When CuCd(AsO4)(OH) (Pnma) is calculated with r2SCAN+U, the magnetization M is 0.0 μB per atom.

When Al2Rh2Y (P4/nmm, tetragonal) is calculated with r²SCAN, the absorption cross section per particle volume (C_abs/V) for a small sphere immersed in water, 400 to 700 nm is 18 μm²/μm³ and the absorption cross section per particle volume (C_abs/V) for a small sphere immersed in water, 700 to 1350 nm is 5.2 μm²/μm³.

We ran r²SCAN on Sc3In2 (R-3m) and found that its bare intraband plasma frequency ħω_p is 3.23 eV, its minimum principal-axis bare plasma energy ħω_p,min is 2.95 eV, its lowest-energy plasmon is 12.98 eV, its solar-weighted absorptance of an optically thick sample is 47 %, its VLT (10 nm film) is 26 % and its hyperbolic spectral bandwidth Δ(ħω) is 0.00 eV.

We ran r2SCAN+rVV10 on Ac2PaRbS6 (R3, rhombohedral) and found that its hole effective mass in the ab plane is 3.9 m₀ and its mh* (∥ c) is 4.1 m₀.

We ran r²SCAN on Au4CuMn (P4/mmm, tetragonal) and found that its density of electronic states at εF is 0.30 per eV per atom.

We ran r²SCAN on Ca6OSn2 (Fm-3m, cubic) and found that its electron population outside the atomic regions per formula unit is 0.99.

When Ca3Ga2Al9 (Immm) is calculated with r²SCAN, the elastic constant C11 is 92.2 GPa, the elastic constant C12 is 41.9 GPa, the elastic constant C13 is 43.9 GPa, the elastic constant C22 is 117 GPa, the elastic constant C23 is 34.6 GPa and the elastic constant C33 is 91.6 GPa.

We ran r²SCAN on Ti3C (Immm) and found that its plasma frequency is 3.49 eV, its Fermi-surface rms average of vF is 2.73 ×10⁵ m/s, its ρλ is 11.7 ×10⁻¹⁶ Ω m², its lowest plasma frequency ωp is 3.04 eV, its Drude plasma energy (maximum over directions) is 4.22 eV and its product of bulk resistivity and mean free path (ρ0λ) along the optimal axis is 8.18 ×10⁻¹⁶ Ω m².

We ran r²SCAN on Ba2Cu2LaO8Ta (P4/mmm, tetragonal) and found that its mn* parallel to the (001) plane is 0.68 m₀ and its electron effective mass along c is 12 m₀.

When S3SmTb (Pnma, orthorhombic) is calculated with HSE06 (remark: 4f levels left out), the calculated bandgap is 1.5 eV.

When C3Ga3Ta4Ti2 (C2/c, monoclinic) is calculated with r²SCAN, the N_3d(EF) of Ti in states/(eV·Ti atom) is 0.53, the N_5d(EF) of Ta in states/(eV·Ta atom) is 0.43, the N_4s(EF) of Ga in states/(eV·Ga atom) is 0.006, the N_4p(EF) of Ga in states/(eV·Ga atom) is 0.14 and the N_2p(EF) of C in states/(eV·C atom) is 0.052.

When Ba6Bi6O17 (Immm) is calculated with HSE06, the calculated band gap with SOC is 0.00 eV.